At the HSE06 level, the point defect O(H) in Cs₂LiMnH₆ (#164) (with 5.56% oxygen) shows a calculated occupied-unoccupied gap of 2.060 eV, a net spin magnetic moment per cell of 7 μB and a largest local spin magnetic moment μ_spin of 2.312 μB.